Calculated properties

adsorbate-free Cu(111) against model SiOCH (methylated a-SiO<sub>2</sub>, 2.8 Si-bound CH<sub>3</sub> and 1.4 OH per square nanometre), initial uptake of bis(ethylcyclopentadienyl)ruthenium after the inhibitor aniline (100 Pa; a layer with a one-molecule gap in each cell wherever it stays), precursor at 10 Pa
functional: transition-state theory on r2SCAN+rVV10 (no better than guessing on published processes)
remark: this method missed its lab check on sticking probabilities; first steps on ideal surfaces, not a film's selectivity; one patch of a glass that a learned potential made; the slab may have a lower form; this approach missed its lab check on selectivity; uptake on Cu(111) is rough; uptake on SiOCH is rough
log10 of the uptake rate ratio of Cu(111) to SiOCH at 250 °C: 0.2
log10 of the uptake rate ratio of Cu(111) to SiOCH at 350 °C: 12.6